DFT results

Within the study of a defect in DD-RSH-CAM (with r2SCAN+rVV10's lattice and size correction), the H interstitial in triclinic Al2Ge5O13 (P-1) is found to have an interstitial hydrogen's donor level below the conduction-band bottom, by DD-RSH-CAM of 0.51 eV, a defect's acceptor level by DD-RSH-CAM, above the valence-band top of 5.71 eV, a defect's deepest level by DD-RSH-CAM, from the nearer band edge of 0.51 eV and a formation energy of interstitial H⁺ at the valence-band top, from H2 gas, by DD-RSH-CAM of -3.01 eV.

Interstitial H in MgInO(PO4) (Pnma) was studied in the study of a defect in DD-RSH-CAM (with r2SCAN+rVV10's lattice and size correction), where its interstitial hydrogen's donor level below the conduction-band bottom, by DD-RSH-CAM equals 1.52 eV, its defect's acceptor level by DD-RSH-CAM, above the valence-band top equals 5.81 eV, its defect's deepest level by DD-RSH-CAM, from the nearer band edge equals 1.52 eV and its formation energy of interstitial H⁺ at the valence-band top, from H2 gas, by DD-RSH-CAM equals -3.64 eV.